Computed values

RhAlCu4 (space group No. 123)
functional: PBEsol+DMFT
largest paramagnetic-state d-shell local moment at long times: 0.110 μB
largest instantaneous d-shell magnetic moment: 1.160 μB
effective mass enhancement: 1.117

NiCuPb2 (space group No. 164)
functional: PBEsol+DMFT
largest paramagnetic-state d-shell local moment at long times: 0.082 μB
largest instantaneous d-shell magnetic moment: 0.972 μB
effective mass enhancement: 1.201

NaLuRuH6 (space group No. 216), +6.75% shear strain between [110] and [001]
functional: PBEsol+DMFT
largest paramagnetic-state d-shell local moment at long times: 0.039 μB
largest instantaneous d-shell magnetic moment: 1.280 μB

Co2NiAl (space group No. 123), -1% uniaxial strain along [110]
functional: PBEsol+DMFT
largest paramagnetic-state d-shell local moment at long times: 0.824 μB
largest instantaneous d-shell magnetic moment: 1.577 μB
effective mass enhancement: 2.256

Zn2VN3 (space group No. 36)
functional: PBEsol+DMFT
largest paramagnetic-state d-shell local moment at long times: 0.014 μB
largest instantaneous d-shell magnetic moment: 1.566 μB

Ti2S (space group No. 164)
functional: PBEsol+DMFT
largest paramagnetic-state d-shell local moment at long times: 0.085 μB
largest instantaneous d-shell magnetic moment: 1.625 μB
effective mass enhancement: 1.190

NdFeSi3 (space group No. 42)
functional: PBEsol+DMFT
largest paramagnetic-state d-shell local moment at long times: 0.131 μB
largest instantaneous d-shell magnetic moment: 1.615 μB
effective mass enhancement: 1.170

TaNb2SiC4 (space group P3m1), at 4.5 GPa
functional: PBEsol+DMFT
largest paramagnetic-state d-shell local moment at long times: 0.094 μB
largest instantaneous d-shell magnetic moment: 1.617 μB
effective mass enhancement: 1.034

Ru2Al3 (space group No. 139), -4.5% biaxial strain in the (110) plane
functional: PBEsol+DMFT
largest paramagnetic-state d-shell local moment at long times: 0.000 μB
largest instantaneous d-shell magnetic moment: 1.341 μB
effective mass enhancement: 1.069

Sr2LaFeRu2O9 (space group No. 164)
functional: PBEsol+DMFT
largest paramagnetic-state d-shell local moment at long times: 4.587 μB
largest instantaneous d-shell magnetic moment: 4.630 μB

Co5Ge (space group No. 38)
functional: PBEsol+DMFT
largest paramagnetic-state d-shell local moment at long times: 0.672 μB
largest instantaneous d-shell magnetic moment: 1.567 μB
effective mass enhancement: 2.102

Ti2PtAl3 (space group No. 65)
functional: PBEsol+DMFT
largest paramagnetic-state d-shell local moment at long times: 0.271 μB
largest instantaneous d-shell magnetic moment: 1.648 μB
effective mass enhancement: 1.252

Zr2MoCN (space group No. 5)
functional: PBEsol+DMFT
largest paramagnetic-state d-shell local moment at long times: 0.085 μB
largest instantaneous d-shell magnetic moment: 1.743 μB
effective mass enhancement: 1.043

VC (space group Cmcm)
functional: PBEsol+DMFT
largest paramagnetic-state d-shell local moment at long times: 0.078 μB
largest instantaneous d-shell magnetic moment: 1.748 μB
effective mass enhancement: 1.169

MnPtF6 (space group No. 148), +1% uniaxial strain along [11-20]
functional: PBEsol+DMFT
largest paramagnetic-state d-shell local moment at long times: 4.881 μB
largest instantaneous d-shell magnetic moment: 4.893 μB

VPd2Cu (space group I4/mmm)
functional: PBEsol+DMFT
largest paramagnetic-state d-shell local moment at long times: 1.382 μB
largest instantaneous d-shell magnetic moment: 2.326 μB
effective mass enhancement: 2.221